At the RPBE-D3//r²SCAN+rVV10 level, the Mo(CO)₆/amorphous InGaZnO₄ adsorption system with a bare substrate (coverage 0.86 per nm², intact) (remark: not checked against measurements; one small patch, and a learned potential made the glass) shows an adsorption energy (negative if bound) of -0.82 eV. At the r²SCAN+rVV10//rev-vdW-DF2 level, an adlayer of HCOO on Ru(0001) (1.02 nm² cell) (remark: lies above a mixture of thinner and denser layers in rev-vdW-DF2) shows a mean formation energy per adsorbate (2.9 per nm², against H2O(g), CH4(g) and H2(g)) of 0.62 eV and a mean formation energy per adsorbate (3.9 per nm², against H2O(g), CH4(g) and H2(g)) of 0.60 eV. According to transition-state theory on r²SCAN+rVV10, the reaction HCl(g) → Cl* + H* (dissociative adsorption) at the two atoms of one dimer (bare As and bare As) on clean GaAs(001)-c(4×4)β (the dimer is the middle one of its block, 1.28 nm² cell) (remark: this method missed its lab check on barriers) has a log10 of the rate of crossing the barrier in s⁻¹ (from the gas at 1 Torr, per free site, 400 °C) of -2.2, a log10 of the rate of crossing the barrier in s⁻¹ (from the gas at 1 Torr, per free site, 550 °C) of -1.2 and a log10 of the rate of crossing the barrier in s⁻¹ (from the gas at 1 Torr, per free site, 700 °C) of -0.5. At the r²SCAN+rVV10 level, cation-codoped polar orthorhombic HfO₂ containing Al (6.25% of cation sites) and Nb (6.25% of cation sites) (stress-free, one quasi-random Hf28Al2Nb2O64 cell, single domain, axis 1 the long one and 3 along the polarization as counted from fluorite) (remark: not checked against measurements) shows a piezoelectric constant d33 of -1.9 pm/V, a piezoelectric constant d31 of -5.9 pm/V, a piezoelectric constant d32 of -1.8 pm/V, a piezoelectric constant d15 of -4.9 pm/V, a piezoelectric constant d24 of 7.5 pm/V and a piezoelectric constant d33,f of a clamped film (along c) of -3.90 pm/V.